DFT results

Compound & Space group & Theory & Calculated band gap E$_{g}$ [eV] \\
\hline
Al$_{6}$NP$_{4}$As & P3m1, #156 & GW (G₀W₀@HSE06) & 1.5 \\